Relaxed structures from a DFT study of the ligand transfer F* + TiCl4 → Cl* + TiFCl3, which hands Cl to a top Ga atom (originally bonded to 5 F) on GaF3(01-12) at its fivefold site

They can include metastable forms and reference structures, such as a clean host or a free molecule. Learned potentials proposed many of the starting structures, and made any amorphous part.

A slab (Cl4F144Ga48Ti), relaxed in r2SCAN+rVV10 with the first 56 atoms held:
197
Lattice="14.2072 0 0 0.9766 14.1736 0 0 0 27.5" pbc="T T F"
F 6.819 0.623 6
F 13.922 0.623 6
F 3.511 4.167 6.001
F 10.614 4.166 6
F 7.306 7.71 6
F 14.411 7.71 6
F 3.999 11.253 6
F 11.103 11.253 6
F 2.131 0.551 7.268
F 9.235 0.551 7.268
F 4.355 1.89 7.332
F 11.459 1.89 7.331
F 5.927 4.095 7.269
F 13.031 4.095 7.268
F 1.047 5.433 7.332
F 8.151 5.433 7.331
F 2.62 7.638 7.269
F 9.723 7.638 7.268
F 4.843 8.977 7.332
F 11.947 8.977 7.331
F 6.415 11.182 7.269
F 13.519 11.181 7.269
F 1.536 12.52 7.332
F 8.639 12.52 7.331
Ga 0.254 0.226 7.605
Ga 7.357 0.226 7.605
Ga 4.05 3.77 7.606
Ga 11.153 3.77 7.605
Ga 0.742 7.313 7.606
Ga 7.846 7.313 7.605
Ga 4.538 10.857 7.605
Ga 11.642 10.857 7.605
Ga 3.792 0.278 8.02
Ga 10.896 0.278 8.02
Ga 0.484 3.821 8.02
Ga 7.588 3.821 8.02
Ga 4.28 7.365 8.02
Ga 11.384 7.365 8.02
Ga 0.973 10.908 8.02
Ga 8.076 10.908 8.02
F 7.137 2.047 8.249
F 14.241 2.047 8.249
F 2.252 3.317 8.225
F 9.355 3.317 8.225
F 3.829 5.591 8.25
F 10.933 5.591 8.249
F 6.048 6.86 8.226
F 13.151 6.86 8.225
F 7.626 9.134 8.249
F 14.729 9.134 8.25
F 2.74 10.403 8.225
F 9.844 10.403 8.225
F 4.318 12.678 8.249
F 11.421 12.678 8.249
F 6.536 13.947 8.225
F 13.639 13.947 8.225
F 4.574 3.428 9.456
F 11.673 3.451 9.466
F 1.237 7.018 9.503
F 8.384 6.983 9.456
F 12.164 10.535 9.462
F 5.03 10.56 9.509
F 1.754 14.077 9.46
F 8.853 14.079 9.466
F 3.418 0.86 9.716
F 10.512 0.884 9.706
F 7.215 4.424 9.709
F 14.326 4.413 9.716
F 3.882 7.996 9.684
F 11.035 7.967 9.716
F 7.699 11.508 9.709
F 14.815 11.514 9.706
F 12.862 0.895 10.842
F 4.822 5.765 10.806
F 6.272 7.966 10.809
F 10.045 11.518 10.84
F 5.763 0.878 10.858
F 1.021 2.245 10.874
F 8.11 2.244 10.876
F 2.464 4.421 10.859
F 9.566 4.432 10.861
F 11.92 5.791 10.88
F 13.383 7.989 10.942
F 1.503 9.322 10.923
F 8.621 9.325 10.866
F 2.964 11.519 10.918
F 12.393 12.881 10.869
F 5.288 12.852 10.954
Ga 0.46 0.473 11.205
Ga 7.565 0.465 11.219
Ga 4.265 4.002 11.201
Ga 11.374 4.016 11.22
Ga 8.073 7.554 11.201
Ga 11.847 11.103 11.21
Ga 0.976 7.547 11.306
Ga 4.753 11.078 11.317
Ga 4.525 7.539 11.395
Ga 4.017 0.466 11.487
Ga 11.124 0.481 11.473
Ga 0.722 4.011 11.498
Ga 7.824 4.018 11.476
Ga 11.628 7.566 11.49
Ga 1.198 11.11 11.465
Ga 8.311 11.1 11.476
F 2.204 0.06 11.833
F 9.314 0.06 11.827
F 3.734 2.301 11.836
F 10.83 2.308 11.836
F 6.012 3.604 11.827
F 13.116 3.587 11.829
F 7.533 5.849 11.833
F 2.749 7.089 11.809
F 9.814 7.138 11.824
F 11.312 9.395 11.839
F 6.522 10.644 11.831
F 13.593 10.686 11.809
F 0.892 12.944 11.817
F 8.018 12.928 11.842
F 0.423 5.826 11.859
F 4.234 9.334 11.856
F 7.202 1.109 12.989
F 14.282 1.124 12.962
F 3.903 4.655 12.972
F 10.997 4.65 12.989
F 7.685 8.188 12.973
F 11.441 11.751 12.964
F 5.131 7.108 13.117
F 0.73 8.087 13.119
F 4.456 11.596 13.142
F 4.575 0.144 13.231
F 11.649 0.147 13.234
F 8.353 3.683 13.238
F 12.161 7.226 13.243
F 1.762 10.806 13.198
F 8.841 10.754 13.235
F 1.263 3.698 13.262
F 13.814 11.756 14.295
F 2.472 1.079 14.414
F 4.866 2.433 14.446
F 13.378 4.59 14.421
F 10.087 8.137 14.402
F 2.062 13.101 14.406
F 9.568 1.026 14.478
F 11.954 2.457 14.484
F 6.266 4.571 14.46
F 8.672 5.988 14.478
F 3.052 8.127 14.465
F 5.335 9.445 14.456
F 12.437 9.563 14.479
F 6.762 11.633 14.495
F 9.124 13.073 14.469
Ga 0.676 0.712 14.637
F 1.568 5.977 14.578
Ga 8.305 7.788 14.647
Ga 12.045 11.358 14.645
Ga 7.763 0.694 14.681
Ga 4.465 4.213 14.651
Ga 11.579 4.256 14.681
Ga 4.839 7.679 14.88
Ga 1.234 7.795 14.929
Ga 4.983 11.263 14.936
Ga 1.379 11.388 14.992
Ga 4.257 0.679 15.074
Ga 11.384 0.687 15.096
Ga 0.947 4.24 15.149
Ga 8.079 4.218 15.093
Ga 11.879 7.788 15.088
Ga 8.557 11.308 15.093
F 13.241 0.25 15.337
F 6.641 7.3 15.325
F 0.847 9.591 15.263
F 6.118 0.241 15.378
F 0.506 2.366 15.406
F 7.606 2.374 15.437
F 2.837 3.8 15.39
F 9.928 3.794 15.374
F 4.326 5.924 15.394
F 11.406 5.926 15.434
F 13.693 7.34 15.389
F 8.114 9.435 15.444
F 3.192 10.772 15.405
F 10.41 10.884 15.354
F 11.895 13.011 15.445
F 4.69 13.054 15.37
F 0.963 11.999 16.572
F 11.043 1.243 16.709
F 3.919 1.279 16.676
F 7.707 4.797 16.694
F 4.609 8.185 16.657
F 11.453 8.335 16.687
F 8.269 11.868 16.72
Cl 0.424 4.719 17.172
Cl 5.397 10.842 17.249
Cl 1.877 7.834 17.275
Ti 3.616 9.37 17.834
F 2.523 10.641 18.233
Cl 4.261 8.646 19.744
